At the GGA-PBEsol level, orthorhombic perovskite YGaO3 shows a volume of 10.9 Å³ per atom.
According to HSE, a (100) film of LaAu2ZnAl (about 8 Å thick, with Ga for the outermost Al) has a work function of 3.69 eV.
At the WC level, the Hf_{Ti} defect in L12 titanium trialuminide (1 out of 8) shows a density of states within about 0.4 eV of the Fermi level of 0.544 states/eV per atom.
At the r2SCAN+D3(BJ)-ATM level, a (001)-oriented surface of Ga3 Mg4 Pt2 (space group C2/m) (10.9 Å thick film) shows a work function of 3.72 eV.